Calculated properties

BiSnSr2P2 [P4mm, No. 99] by PBE (remark: doubtful) => density of states within about 0.2 eV of the Fermi level 0.325 states/eV per atom
Mg3Cd3SeTe5 [P3m1], neutral Cd-on-Te antisite (site 1 of 5), 36-atom cell by PBEsol (remark: doubtful) => net spin moment of the cell 0.445 μB, largest spin moment on one atom 0.046 μB